Crystal; Space group; Functional; Remark; Energy relative to zinc blende [meV/atom]
GeSi; P63/mmc, No. 194; WC; doubtful: it includes the strain energy of another functional's geometry; 274.1
BeTe; Fm-3m; HSE12; doubtful: it includes the strain energy of another functional's geometry; 604.2
BP; P-6m2; PET-OMat-S (machine-learned potential); -; 1319
SC16 AsGa; -; N12; -; 146.2